Simulation summary

Li2CrO3 in Cmc21 | r²SCAN+U | E_f: -2.17 eV per atom